Calculations on a Ge atom (in GeH; bonded to H, and to 3 Pt of the surface) of reacted GeH4 (split into GeH (on Pt) and 3 × H (on Pt)) on pristine Pt(111) (adsorbed at an areal density of 0.94/nm²) with r²SCAN ΔSCF on r²SCAN+rVV10 geometries (remark: not checked against measurements; a 3p hole stands in for the 3d one; other products may be lower) yield a core-level Ge 3d5/2 binding-energy shift (relative to Ge bonded to 4 H in gaseous GeH4, after adding the adsorbate-free surface's work function) of -1.66 eV, an initial-state part of the Ge 3d5/2 shift (relative to Ge bonded to 4 H in gaseous GeH4, after adding the adsorbate-free surface's work function) of 2.11 eV and a final-state (screening) part of the Ge 3d5/2 shift (relative to Ge bonded to 4 H in gaseous GeH4, after adding the adsorbate-free surface's work function) of -3.77 eV.